[r2SCAN ΔSCF on r2SCAN+rVV10 geometries] clean (110) surface of NiAl, surface Ni atom (bonded to H, 6 Al and 3 Ni, and to Se of the adsorbate; 0.1 Å below the adsorbate-free surface's top heavy atom; one of 2 alike) beside reacted H2Se (split into Se (on Al and Ni) and 2 × H (on Ni)), surface concentration Γ = 1.08 nm⁻² (remark: its lab check passed, but had no case like this; other products may be lower): core-level Ni 2p3/2 binding energy (from the Fermi level, calibrated to one measured line) = 852.76 eV, core-level Ni 2p3/2 binding-energy shift (relative to the substrate's own line) = -0.11 eV, initial-state part of the Ni 2p3/2 shift (relative to the substrate's own line) = -0.16 eV, final-state (screening) part of the Ni 2p3/2 shift (relative to the substrate's own line) = 0.05 eV